DFT results

Crystal; Space group; System; Method; Result; experiment
scandium magnesium carbide (Sc₃MgC₄); Immm, orthorhombic; -; r²SCAN; computed energy gap 0.00 eV; -
LaAgIn intermetallic; P-6m2, hexagonal; -; r²SCAN; "free-carrier plasma energy without interband screening 3.66 eV; smallest principal value of unscreened ħω_p 3.00 eV; lowest plasmon energy 10.92 eV; localized surface plasmon resonance quality factor −ε_1/ε_2 at 633 nm 0.23; solar absorptance α_s (opaque) 45 %; luminous transmittance of a 10 nm thick film 28 %"; -
CBrF3; P21/c; -; r²SCAN+rVV10; "Pugh's ratio B/G 1.89; longitudinal wave speed c_L 2.25 km/s; shear sound velocity 1.25 km/s; v_m 1.39 km/s; Debye temperature θ_D 162 K; amorphous limit of the lattice thermal conductivity 0.40 W m⁻¹ K⁻¹"; -
barium rhodium iridium oxide (Ba₂Rh₃IrO₁₂); R3m, rhombohedral; 193Ir Mössbauer spectrum; r²SCAN; Ir isomer shift relative to Ir metal 0.93 mm/s; -
Ca2Al2SiO7; P-421m; -; r²SCAN + SOC; SOC-corrected r2SCAN band gap 5.08 eV; optical gap = 5.74 eV (tetragonal, powder, host absorption edge, undoped, diffuse reflectance)
beta-TeI; C2/m, monoclinic; -; r²SCAN+rVV10; ΔE_f -0.09 eV per atom; TeI (α, P-1): formation enthalpy = -7.91 kJ/mol (298.15 K, e.m.f.)
CrFeAl₄ intermetallic; P4/mmm, tetragonal; -; r²SCAN; computed energy gap 0.00 eV; -
RbSrBiBr6; P-31c; -; r²SCAN shifted to the HSE06 gap + SOC; "refractive index at 589 nm (E ⊥ c) 2.01; n_c(589 nm) 1.99"; -
RbNaGeO₃; Pna2₁, orthorhombic; -; r²SCAN; "m_e*[001] 0.42 m₀; electron m* (∥ a) 0.43 m₀; electron effective mass along the b axis 0.44 m₀"; -
Sc₂IrAuGa₄ intermetallic; Amm2, orthorhombic; -; r²SCAN; volume per atom 17.1 Å³ per atom; -
CoNi₈ intermetallic; I4/mmm, tetragonal; -; r²SCAN; bulk modulus B_0 223 GPa; -
Ni2GaAl; Fm-3m; -; r²SCAN; "450 nm reflectance 46 %; 550 nm reflectance 31 %; 633 nm reflectance 35 %; 650 nm reflectance 36 %"; -
MgNbRhIr intermetallic; F-43m, cubic; -; r²SCAN; "real part of the dielectric function at 633 nm 3.9; imaginary permittivity ε″ at 633 nm 21"; -
La₄MgAl₂ intermetallic; R-3m, rhombohedral; -; r²SCAN; "La 5d PDOS at E_F (states/eV/La atom) 1.28; La 4f PDOS at E_F (states/eV/La atom) 0.084; Al 3p PDOS at E_F (states/eV/Al atom) 0.40"; -
CaLa3Au4; I4/mmm; -; r²SCAN; density of states at the Fermi level 0.71 per eV per atom; -
Ba₄Sr₃ intermetallic; P6/mmm, hexagonal; -; r²SCAN; "mean Ba Bader volume 62.2 Å3; mean Sr Bader volume 69.9 Å3"; -
Zr₂CS MAX phase; P6₃/mmc, hexagonal; -; r²SCAN; "EFG tensor eigenvalue V_zz for Zr 0.79 ×10²¹ V/m²; EFG asymmetry parameter η at the Zr site 0.00; Zr quadrupolar coupling constant C_Q (absolute value) 3.38 MHz; Zr NQR frequency ν_NQR (highest line) 1.01 MHz; EFG tensor eigenvalue V_zz for C 0.42 ×10²¹ V/m²; EFG asymmetry parameter η at the C site 0.00"; -
Ta₆VMo intermetallic; I4/mmm, tetragonal; -; r²SCAN; "Mo quadrupolar coupling constant C_Q (absolute value) 1.05 MHz; Mo NQR frequency ν_NQR (highest line) 0.316 MHz"; -
CaPtIn₅ intermetallic; P4/mmm, tetragonal; -; r²SCAN; "wavelength at the reflectance minimum 450 nm; minimum reflectance of the dip 58 %"; -
rubidium potassium yttrium fluoride (Rb₂KYF₆); Fm-3m, cubic; -; r²SCAN; "shortest Y–F bond length 2.16 angstrom; shortest K–F bond length 2.50 angstrom; shortest Rb–F bond length 3.30 angstrom"; -
Ni₄Rh₃Cu intermetallic; I4/mmm, tetragonal; -; r²SCAN; "450 nm reflectance 70 %; 550 nm reflectance 71 %; 633 nm reflectance 72 %; 650 nm reflectance 72 %"; -
neodymium nickel bromide (Nd₇NiBr₁₂); R-3, rhombohedral; -; r²SCAN+rVV10; "occupation n_5d per Nd atom 2.0; band center ε_5d − E_VBM of occupied Nd states -2.93 eV; occupation n_3d per Ni atom 8.6; band center ε_3d − E_VBM of occupied Ni states -2.37 eV; occupation n_4p per Br atom 5.4; band center ε_4p − E_VBM of occupied Br states -4.94 eV"; -
titanium niobium sulfide (TiNb₂S₆); C2/m, monoclinic; -; r²SCAN+rVV10; "real part of the dielectric function at 633 nm 0.91; imaginary permittivity ε″ at 633 nm 9.8"; -
LiCm(CO₃)₂; C2/c, monoclinic; -; HSE; computed energy gap 6.21 eV; -